Relaxed structures from a DFT study of these cases:
- tricarbonyl(1,3-cyclohexadiene)ruthenium adsorbed on bare cubic TaN(100), distorted
- the reaction Ru(chd)(CO)3 → Ru(chd)(CO)2* + CO* (Ru(chd)(CO)3 = tricarbonyl(1,3-cyclohexadiene)ruthenium) on bare cubic TaN(100), distorted
- the reaction Ru(chd)(CO)3 → RuC9H8O3* (in which its C bonds to the surface's N; Ru(chd)(CO)3 = tricarbonyl(1,3-cyclohexadiene)ruthenium) on bare cubic TaN(100), distorted
- the reaction Ru(chd)(CO)3 → C9H7O3Ru* + H* (by C-H scission, on the surface's metal atoms; Ru(chd)(CO)3 = tricarbonyl(1,3-cyclohexadiene)ruthenium) on bare cubic TaN(100), distorted

They can include metastable forms and reference structures, such as a clean host or a free molecule. Learned potentials proposed many of the starting structures, and made any amorphous part.

A slab (C9H8N48O3RuTa48), relaxed in r2SCAN+rVV10 with the first 32 atoms held:
117
Lattice="12.4087 0 0 0 12.4087 0 0 0 27.5" pbc="T T F"
N 0 0 6
N 3.102 0 6
N 6.204 0 6
N 9.306 0 6
Ta 1.551 1.551 6
Ta 4.653 1.551 6
Ta 7.755 1.551 6
Ta 10.858 1.551 6
N 0 3.102 6
N 3.102 3.102 6
N 6.204 3.102 6
N 9.306 3.102 6
Ta 1.551 4.653 6
Ta 4.653 4.653 6
Ta 7.755 4.653 6
Ta 10.858 4.653 6
N 0 6.204 6
N 3.102 6.204 6
N 6.204 6.204 6
N 9.306 6.204 6
Ta 1.551 7.755 6
Ta 4.653 7.755 6
Ta 7.755 7.755 6
Ta 10.858 7.755 6
N 0 9.306 6
N 3.102 9.306 6
N 6.204 9.306 6
N 9.306 9.306 6
Ta 1.551 10.858 6
Ta 4.653 10.858 6
Ta 7.755 10.858 6
Ta 10.858 10.858 6
N 4.607 1.38 8.11
N 10.819 1.376 8.089
N 7.745 1.713 8.102
N 1.563 1.763 8.08
Ta 9.473 3.141 8.106
N 1.536 4.477 8.075
N 7.718 4.459 8.132
N 4.679 4.859 8.075
Ta 9.151 6.134 8.109
N 4.678 7.563 8.077
N 10.863 7.59 8.081
N 7.813 7.93 8.104
N 1.536 7.955 8.101
Ta 9.493 9.312 8.14
N 1.575 10.677 8.131
N 4.596 11.022 8.117
N 10.85 11.06 8.136
Ta 9.124 12.397 8.112
Ta 0.135 0.029 8.218
Ta 2.921 0.011 8.189
Ta 3.269 3.129 8.177
Ta 6.058 3.113 8.214
Ta 12.21 3.101 8.164
Ta 0.138 6.207 8.17
Ta 2.945 6.227 8.162
Ta 6.419 6.22 8.181
Ta 3.274 9.298 8.185
Ta 6.088 9.299 8.208
N 7.77 10.67 8.154
Ta 6.29 12.395 8.214
N 10.885 4.803 8.284
Ta 12.273 9.317 8.253
Ta 7.592 1.419 10.217
Ta 1.609 1.475 10.188
Ta 4.718 1.467 10.229
N 9.193 3.046 10.183
Ta 4.685 4.559 10.179
Ta 1.636 4.707 10.161
N 9.406 6.291 10.167
Ta 1.564 7.811 10.194
Ta 4.613 7.804 10.177
Ta 10.98 10.826 10.221
Ta 1.51 10.859 10.23
Ta 4.736 10.892 10.243
Ta 7.633 10.941 10.244
N 9.279 0.001 10.343
Ta 10.9 1.753 10.295
Ta 7.651 7.645 10.337
Ta 10.955 7.877 10.272
N 0.132 3.167 10.371
N 0.099 6.19 10.409
N 6.066 6.173 10.374
N 9.32 9.344 10.353
N 12.393 0.057 10.545
N 3.128 3.049 10.51
N 6.223 3.086 10.532
Ta 7.824 4.742 10.528
N 3.113 6.233 10.503
N 3.122 9.355 10.53
N 3.105 12.378 10.538
N 6.222 9.281 10.566
Ta 10.893 4.716 10.727
N 0.097 9.346 10.676
N 6.16 12.381 10.882
C 7.967 5.905 12.226
C 10.447 3.3 12.292
O 10.637 2.059 12.403
C 10.599 6.2 12.395
O 7.74 7.15 12.403
O 10.845 7.423 12.382
Ru 9.549 4.806 13.157
H 7.998 2.409 13.936
H 6.269 4.217 13.892
C 8.174 3.392 14.366
C 6.949 4.182 14.748
H 6.706 6.346 14.692
C 9.42 3.597 14.998
C 8.777 5.905 14.97
H 9.061 6.952 15.001
H 10.15 2.802 15.09
C 7.316 5.603 15.207
C 9.761 4.948 15.32
H 6.414 3.649 15.544
H 10.744 5.206 15.693
H 7.109 5.719 16.278
